First-principles data

Formula  Space group  Functional  net magnetic moment μ [μB per atom]
kesterite-type ZnCu2SiSe4  -  r2SCAN+rVV10  0.0
MnLiSe2  #187  r²SCAN  1.0
Li2Cr3NbO8  P63mc  r2SCAN+U  0.0
MnFe2O2F4  Pnnm  r2SCAN+U  0.0